Compound	Space group	Functional	ρλ along the worst axis [×10⁻¹⁶ Ω m²]
tetragonal Sc5NiAu4	P4/mmm, tetragonal	DFT-r2SCAN	15.2
tetragonal ordered Hf0.2Ti0.8Rh	P4/mmm, tetragonal	DFT-r2SCAN	20.7
orthorhombic Cu2InSn	Pmm2, orthorhombic	DFT-r2SCAN	13.2
orthorhombic ScAu2Sn	Cmcm, orthorhombic	DFT-r2SCAN	32.5